First-principles data

When heavily selenium-doped GaP (F-43m, 1.5×10²¹ dopant atoms/cm³ on 6.25% of the phosphorus sites) (neutral dopants arranged periodically, fixed undoped r2SCAN cell, without spin-orbit interaction) is calculated with TASK on r2SCAN geometries (remark: not checked against measurements), the change in energy on doping of the lowest level arising from the conduction band edge splitting is -0.156 eV, the spectral weight of the lowest sublevel of the split CBM is 82 %, the shift with doping of the next-to-lowest level of the split conduction band minimum (CBM) is 0.234 eV and the spectral weight (split conduction band edge, 2nd-lowest level) is 12 %. We ran DFT (r2SCAN) on GaN:Cl (P63mc, [Cl] = 2.7×10²¹ cm⁻³, 6.25% of N sites) (neutral dopants arranged periodically, fixed undoped r2SCAN cell, without spin-orbit interaction) (remark: not checked against measurements; the structure may be peculiar to so small a cell; its carriers are neither clearly free nor bound; the conduction band edge is ill-defined) and found that its change in energy on doping of the lowest level arising from the conduction band edge splitting is -0.910 eV, its spectral weight of the lowest sublevel of the split CBM is 43 %, its shift with doping of the next-to-lowest level of the split conduction band minimum (CBM) is 0.518 eV and its spectral weight (split conduction band edge, 2nd-lowest level) is 52 %. We ran LAK on r2SCAN geometries on Se-substituted Ge (Fd-3m, dopant site fraction 3.12%, dopant density 1.4×10²¹ cm⁻³) (neutral dopants arranged periodically, fixed undoped r2SCAN cell, without spin-orbit interaction, E_c evaluated at L) (remark: not checked against measurements; its carriers are neither clearly free nor bound; the conduction band edge is ill-defined) and found that its change in energy on doping of the lowest level arising from the conduction band edge splitting is -0.803 eV, its spectral weight of the lowest sublevel of the split CBM is 20 %, its shift with doping of the next-to-lowest level of the split conduction band minimum (CBM) is -0.060 eV and its spectral weight (split conduction band edge, 2nd-lowest level) is 74 %. When hexagonal SiC (4H, P6₃mc) with 3.0×10²¹ Mn atoms/cm³ occupying 6.25% of the Si positions (uncharged dopants in a regular array, each on a quasi-cubic site next to 4 carbon atoms, r2SCAN lattice as before doping, 3m symmetry at the dopant, SOC ignored) is calculated with DFT (r2SCAN) (remark: not checked against measurements; another form is close in energy, and other methods may prefer it; the conduction band edge is ill-defined), the spin-down (minority) shift on doping of the lowest branch of the split conduction band edge is -0.231 eV, the spectral weight of the lowest minority-spin CBM-derived level is 18 %, the change in energy with doping of the next-to-lowest level split from the bottom of the conduction band, for minority spin is -0.175 eV, the spectral weight of the second-lowest minority-spin level derived from the conduction-band edge is 12 %, the doping-induced shift of the third-lowest level into which the conduction band edge splits, minority spin is -0.127 eV and the third-lowest split CB-edge level spectral weight, minority spin is 31 %. We ran TASK on r2SCAN geometries on 4H-SiC (P63mc) with Se on 2.78% of the Si sites (1.3×10²¹ cm⁻³) (periodic array of neutral dopants, site beside 4 C (quasi-cubic), at the undoped r2SCAN lattice, site symmetry 3m, no spin-orbit coupling) (remark: not checked against measurements; another form is close in energy, and other methods may prefer it) and found that its change in energy on doping of the lowest level arising from the conduction band edge splitting is -0.234 eV, its spectral weight of the lowest sublevel of the split CBM is 70 %, its shift with doping of the next-to-lowest level of the split conduction band minimum (CBM) is 0.378 eV and its spectral weight (split conduction band edge, 2nd-lowest level) is 16 %. When AlAs (F-43m) with C on 6.25% of the Al sites (1.4×10²¹ cm⁻³) (periodic array of neutral dopants, at the undoped r2SCAN lattice, no spin-orbit coupling) is calculated with LAK on r2SCAN geometries (remark: not checked against measurements), the doping-induced shift of the lowest majority-spin CBM sublevel is -0.073 eV, the majority-spin spectral weight of the lowest CBM sublevel is 90 %, the shift ΔE of the second-lowest CBM-derived majority-spin level upon doping is 1.215 eV and the majority-spin weight of the second-lowest level split from the CBM is 8 %. When R3m InGaZnO4 with 25% of the Ga atoms replaced by Pb (3.1×10²¹ cm⁻³) (non-SOC calculation, crystal with distinct Ga and Zn layers, ordered array of charge-neutral dopants, undoped lattice constants from r2SCAN) is calculated with HSE06 on r2SCAN geometries (remark: not checked against measurements; its carriers are neither clearly free nor bound; the conduction band edge is ill-defined), the doping-induced shift of the lowest majority-spin CBM sublevel is -1.679 eV, the majority-spin spectral weight of the lowest CBM sublevel is 66 %, the shift ΔE of the second-lowest CBM-derived majority-spin level upon doping is 1.316 eV and the majority-spin weight of the second-lowest level split from the CBM is 32 %. We ran DFT (r2SCAN) on Bi-doped In2O3 (Ia-3, 9.5×10²⁰ cm⁻³, 3.12% of In sites substituted) (charge-neutral periodic doping, site bonded to 6 oxygen atoms, cell fixed to the undoped r2SCAN lattice, dopant site symmetry -3, no spin-orbit interaction) (remark: not checked against measurements; another form is close in energy, and other methods may prefer it; the conduction band edge is ill-defined) and found that its change in energy on doping of the lowest level arising from the conduction band edge splitting is -0.956 eV, its spectral weight of the lowest sublevel of the split CBM is 40 %, its shift with doping of the next-to-lowest level of the split conduction band minimum (CBM) is 0.481 eV and its spectral weight (split conduction band edge, 2nd-lowest level) is 58 %. We ran TASK on r2SCAN geometries on heavily sulfur-doped SiGe (F-43m, 1.5×10²¹ dopant atoms/cm³ on 6.25% of the germanium sites) (ordered alloy, periodically repeated neutral dopants, lattice constants fixed at the undoped r2SCAN values, no SOC) (remark: not checked against measurements; its carriers are neither clearly free nor bound; the conduction band edge is ill-defined) and found that its change in energy on doping of the lowest level arising from the conduction band edge splitting is -0.415 eV, its spectral weight of the lowest sublevel of the split CBM is 58 %, its shift with doping of the next-to-lowest level of the split conduction band minimum (CBM) is 0.240 eV and its spectral weight (split conduction band edge, 2nd-lowest level) is 36 %. We ran TASK on r2SCAN geometries on MgZnO2 (Pmc2₁) with 12.5% Nb substitution for Zn (2.6×10²¹ cm⁻³) (ordered alloy, charge-neutral dopants repeated periodically, cell at the pristine-host r2SCAN lattice, dopant site symmetry m (Cs), spin-orbit omitted) (remark: not checked against measurements; the host is distorted throughout the cell; another form is close in energy, and other methods may prefer it; the conduction band edge is ill-defined) and found that its spin-down (minority) shift on doping of the lowest branch of the split conduction band edge is -1.434 eV, its spectral weight of the lowest minority-spin CBM-derived level is 40 %, its change in energy with doping of the next-to-lowest level split from the bottom of the conduction band, for minority spin is 1.139 eV, its spectral weight of the second-lowest minority-spin level derived from the conduction-band edge is 38 %, its doping-induced shift of the third-lowest level into which the conduction band edge splits, minority spin is 1.727 eV and its third-lowest split CB-edge level spectral weight, minority spin is 9 %. When MgZnO2 (Pmc2₁) with 12.5% Ge substitution for Zn (2.6×10²¹ cm⁻³) (ordered alloy, charge-neutral dopants repeated periodically, cell at the pristine-host r2SCAN lattice, dopant site symmetry m (Cs), spin-orbit omitted) is calculated with TASK on r2SCAN geometries (remark: not checked against measurements; the host is distorted throughout the cell; another form is close in energy, and other methods may prefer it; the conduction band edge is ill-defined), the change in energy on doping of the lowest level arising from the conduction band edge splitting is -2.532 eV, the spectral weight of the lowest sublevel of the split CBM is 28 %, the shift with doping of the next-to-lowest level of the split conduction band minimum (CBM) is 0.778 eV and the spectral weight (split conduction band edge, 2nd-lowest level) is 64 %. When F-43m GaSb containing 5.5×10²⁰ cm⁻³ of In_Ga defects (3.12% of Ga sites) (non-SOC calculation, ordered array of charge-neutral dopants, undoped r2SCAN+rVV10 cell parameters) is calculated with LAK on r2SCAN geometries (remark: not checked against measurements), the change in energy on doping of the lowest level arising from the conduction band edge splitting is 0.007 eV, the spectral weight of the lowest sublevel of the split CBM is 88 %, the shift with doping of the next-to-lowest level of the split conduction band minimum (CBM) is 0.212 eV and the spectral weight (split conduction band edge, 2nd-lowest level) is 9 %.